Simulation summary

* C12H16O2 (P-1): r2SCAN+rVV10 splitting of the top two valence bands 0.01 eV
* AgSc₅Se₈ (F4̄3m): r2SCAN+rVV10 splitting of the top two valence bands 0.00 eV
* wolframite indium niobate: r2SCAN splitting of the top two valence bands 0.01 eV
* InGaGeF₆ (P3m1): r2SCAN+rVV10 splitting of the top two valence bands 1.65 eV
* indium iodate (In(IO₃)₃) (P6₃): r2SCAN splitting of the top two valence bands 0.00 eV
* Nd3CuGeS7 (P63): r2SCAN splitting of the top two valence bands 0.00 eV
* La₂(HPO₃)₃·H₂O (C2/c): r2SCAN splitting of the top two valence bands 0.00 eV
* C₁₉H₁₉NS (P2₁): r2SCAN+rVV10 splitting of the top two valence bands 0.00 eV
* K₃NpO₄(O₂) (P2₁/c): r2SCAN splitting of the top two valence bands 0.00 eV
* Ag₂BeSnS₄ (I4̄): r2SCAN splitting of the top two valence bands 0.17 eV
* C₁₃H₁₃BrO₄S (P1̄): r2SCAN+rVV10 splitting of the top two valence bands 0.18 eV
* HfNb(PO₄)₃ (R3c): r2SCAN splitting of the top two valence bands 0.00 eV
* KAlP (C2/m): r2SCAN splitting of the top two valence bands 1.16 eV
* vacancy-ordered double perovskite rubidium hexaiodotellurate (P4/mnc): r2SCAN+rVV10 splitting of the top two valence bands 0.00 eV
* BeAl₂Se₄ (I4̄): r2SCAN splitting of the top two valence bands 0.00 eV
* C₂H₃KN₈O₂ (P1̄): r2SCAN+rVV10 splitting of the top two valence bands 0.07 eV
* TmCoO3 (Pnma): r2SCAN+U splitting of the top two valence bands 0.00 eV
* CuAuSe₃S (P2₁/m): r2SCAN splitting of the top two valence bands 0.23 eV
* (HCl)₂(SeCl₄) (C2/c): r2SCAN+rVV10 splitting of the top two valence bands 0.18 eV
* (N₂H₅)(H₂PO₄) (P2₁2₁2₁): r2SCAN+rVV10 splitting of the top two valence bands 0.00 eV
* Ba₄Ta₂O₉ (P3̄c1): r2SCAN splitting of the top two valence bands 0.00 eV
* NaBiTe2 (R-3m): r2SCAN+rVV10 splitting of the top two valence bands 0.18 eV
* Sr₂AlSbSe₅ (Cmc2₁): r2SCAN+rVV10 splitting of the top two valence bands 0.17 eV
* Sc₃AlO₆ (R3̄): r2SCAN splitting of the top two valence bands 0.00 eV
* NdOI (P4/nmm): r2SCAN+rVV10 splitting of the top two valence bands 0.00 eV
* MoO3 (P63/m): r2SCAN splitting of the top two valence bands 0.00 eV
* FrHg₃F₇ (C2/m): r2SCAN splitting of the top two valence bands 0.29 eV
* Na₂LaHoTe₄ (P2/m): r2SCAN+rVV10 splitting of the top two valence bands 0.00 eV
* LiTaIrAl (F4̄3m): r2SCAN splitting of the top two valence bands 1.97 eV
* SrZn2(AsO4)2 (P21/c): r2SCAN splitting of the top two valence bands 0.00 eV
* tantalum pentafluoride (TaF₅) (Cc): r2SCAN+rVV10 splitting of the top two valence bands 0.00 eV
* C₂₀H₁₃IO₂S (P1̄): r2SCAN+rVV10 splitting of the top two valence bands 0.00 eV